Na5CuPoO2 [P4/mmm] by r2SCAN -> static relative permittivity 7.4
K3NbTe3Se [Pnma] by r2SCAN+rVV10 -> static relative permittivity 8.5